First-principles data

PBE+D3(BJ) run on Pt4Se5Te3 in P3m1, neutral Pt-on-Te antisite (site 2 of 3), 36-atom cell, from the pure elements finished: E_f = 1.19 eV
vdW-DF-cx run on NiSnO₂Cl₂ in Pmm2, neutral oxygen monovacancy (site 2 of 2), relative to the pure elements, supercell of 24 atoms finished: E_f = 3.50 eV
LDA run on Ag₃In in P-3m1, neutral silver on the indium site, 36-atom cell, Ag-rich growth conditions (remark: doubtful: it includes the strain energy of another functional's geometry) finished: E_f = 0.20 eV
r2SCAN run on Mg₃Sn in P6₃/mmc, neutral tin monovacancy, 24-atom cell, Sn-rich growth conditions finished: E_f = 1.58 eV
SevenNet-l3i5 (machine-learned potential) run on GaAlO₃ in P1, neutral oxygen monovacancy (site 4 of 6), relative to the pure elements, supercell of 30 atoms finished: E_f = 6.69 eV
PBEsol run on ordered Hf₀.₅Ti₀.₅N in P2/m, neutral hafnium monovacancy (site 2 of 2), relative to the pure elements, supercell of 24 atoms finished: E_f = 3.26 eV
LDA run on Ti2CN in R-3m, neutral C vacancy, 28-atom cell, from the pure elements (remark: doubtful: it includes the strain energy of another functional's geometry) finished: E_f = 0.86 eV
PBEsol run on NaSr2O6Cl in Fm-3m, neutral Na vacancy, 40-atom cell, from the pure elements finished: E_f = 2.77 eV
PBEsol run on NaLiAl2Se4 in C2221, neutral Al vacancy (site 1 of 2), 32-atom cell, from the pure elements finished: E_f = 4.40 eV
revPBE run on In5GaP6 in P3m1, neutral Ga interstitial, 36-atom cell, from the pure elements (remark: doubtful: it includes the strain energy of another functional's geometry) finished: E_f = 2.42 eV
PBEsol run on ordered Ca₀.₅Sr₀.₅F₂ in R-3m, neutral fluorine monovacancy (10-fold site), relative to the pure elements, supercell of 24 atoms finished: E_f = 6.55 eV
PBE run on GdYSb₂ in R-3m, neutral yttrium monovacancy, relative to the pure elements, supercell of 28 atoms finished: E_f = 4.81 eV
LDA run on fluorite-type CoSi2 in Fm-3m, neutral Si vacancy, 24-atom cell, Si-rich finished: E_f = 2.88 eV
revTPSS run on GeBi₃SbSe₇ in P3m1, neutral interstitial antimony, relative to the pure elements, supercell of 36 atoms (remark: doubtful: it includes the strain energy of another functional's geometry) finished: E_f = 2.54 eV
r2SCAN run on ordered Al₀.₅Ga₀.₅N in P-4m2, neutral aluminum monovacancy, relative to the pure elements, supercell of 32 atoms (remark: doubtful: the cell, or its vacuum, may be too small for this result) finished: E_f = 8.91 eV
PET-MAD-S 1.6 (machine-learned potential) run on CaZn2AsSb in P3m1, neutral Sb vacancy, 30-atom cell, from the pure elements finished: E_f = 2.21 eV